{"compound": "hydrogenated amorphous silicon carbonitride (SiCN:H) with 21% H (modelled as Si46N32C26H28)", "system": "one H2 molecule, at one cell's lowest site, centred 2.34 Å from the nearest atom of the undisturbed glass, closest contact H to H 2.17 Å", "method": "r2SCAN on r2SCAN+rVV10 geometries", "remark": "not checked against measurements; the glass is a bond-switching model; for the intact gas, which may also react with the glass", "gas insertion energy E_ins (w.r.t. the free gas, negative for binding) [eV]": 0.01}
{"compound": "excess Cu atom in non-crystalline GeSe", "system": "defect charge +1, E_F at mid-gap, mean over cells (lowest-energy site in each)", "method": "r2SCAN+rVV10 on r2SCAN geometries", "remark": "not checked against measurements; a learned potential made the glass", "solution energy referenced to bulk Cu [eV]": 0.02, "dissolution energy with respect to a free Cu atom [eV]": -4.12}
{"compound": "cubic trinickel silicide", "space_group": "Pm-3m", "system": "one O atom captured by the Si monovacancy, O uptake from H2O with H2 evolution, at a site bordered by 4 Ni, counting the cost of creating the vacancy by moving one Si to its elemental phase", "method": "r2SCAN+rVV10 on rescaled r2SCAN geometries", "remark": "not checked against measurements", "solution energy without ZPE correction [eV]": 5.80, "solution energy E_sol with r²SCAN ZPE [eV]": 5.56}
{"compound": "Ti5Si3", "space_group": "P63/mcm", "system": "interstitial Ru", "method": "optB86b-vdW on r2SCAN geometries", "remark": "not checked against measurements", "solution energy of Ru relative to bulk Ru [eV]": 1.02}
{"compound": "Si22C22O33H66 model of organosilicate glass (SiCOH) with a methyl-to-silicon ratio of 1", "system": "one Ne atom, deepest energy well in a single cell, centered 2.37 Å from the closest atom of the undisturbed matrix, with a closest contact of 2.54 Å between Ne and H", "method": "rev-vdW-DF2 on r2SCAN+rVV10 geometries", "remark": "not checked against measurements; the glass is a bond-switching model", "gas insertion energy E_ins (w.r.t. the free gas, negative for binding) [eV]": -0.09}
{"compound": "cubic copper", "space_group": "Fm-3m", "system": "bound vacancy–fluorine pair, fluorine uptake from gaseous F2 at a site bordered by 12 Cu, counting the cost of creating the vacancy", "method": "RPBE on rescaled r2SCAN geometries", "remark": "not checked against measurements", "solution energy without ZPE correction [eV]": -0.49}
{"compound": "a-C:H with a hydrogen content of 36 at.% (simulation cell C96H54)", "system": "one He atom, deepest energy well in a single cell, centered 2.37 Å from the closest atom of the undisturbed matrix, with a closest contact of 2.40 Å between He and H", "method": "PBE0-D3(BJ) on r2SCAN+rVV10 geometries", "remark": "not checked against measurements; the glass is a bond-switching model", "gas insertion energy E_ins (w.r.t. the free gas, negative for binding) [eV]": 0.01}
{"compound": "cubic tantalum monocarbide", "space_group": "Fm-3m", "system": "one F atom captured by the Ta monovacancy, F next to 5 Ta and 7 C, host C displaced off the lattice sites, including the vacancy's formation, F taken from HF with release of H2, removed Ta referred to the pure element", "method": "PBEsol on rescaled r2SCAN geometries", "remark": "not checked against measurements", "solution energy without ZPE correction [eV]": 6.29, "solution energy E_sol with r²SCAN ZPE [eV]": 6.22}
{"compound": "OsAl", "space_group": "Pm-3m", "system": "F trapped at a vacancy of Os, F next to 2 Al, including the vacancy's formation, F taken from F2 gas, removed Os referred to the pure element", "method": "RPBE on rescaled r2SCAN geometries", "remark": "not checked against measurements", "solution energy without ZPE correction [eV]": -0.27, "solution energy E_sol with r²SCAN ZPE [eV]": -0.26}
{"compound": "sp²-bonded a-BN with one extra Al atom", "system": "defect charge +1, E_F at mid-gap, mean over cells (lowest-energy site in each)", "method": "r²SCAN", "remark": "not checked against measurements; the glass is a bond-switching model", "solution energy referenced to bulk Al [eV]": -3.28, "dissolution energy with respect to a free Al atom [eV]": -6.87}
{"compound": "orthorhombic nickel monosilicide", "space_group": "Pnma", "system": "Ti_Si center", "method": "PBEsol on r2SCAN geometries", "remark": "not checked against measurements", "heat of solution of titanium (references: bulk Ti and bulk Si) [eV]": 0.75}
{"compound": "tetragonal tungsten disilicide", "space_group": "I4/mmm", "system": "Li_W center, chemical potentials bounded by the elemental phases or spontaneous vacancy formation, competing compounds not considered", "method": "PBEsol on r2SCAN geometries", "remark": "not checked against measurements; may not be converged with the cell's size", "Li impurity formation energy in the W-rich limit, referenced to bulk Li [eV]": 2.16, "Li impurity formation energy in the Si-rich limit, referenced to bulk Li [eV]": 0.82}